Calculated properties

With RPBE, we obtain for tungsten diffusion along the (11-22)[1-100] symmetric tilt grain boundary in hexagonal close-packed ruthenium (remark: the same calculation in r2SCAN missed its lab check) a migration barrier of the pair of substitutional W and a vacancy on Ru sites (along [1-100]) of 1.87 eV and a migration barrier of the pair of substitutional W and a vacancy on Ru sites (along [11-2-3]) of 1.30 eV.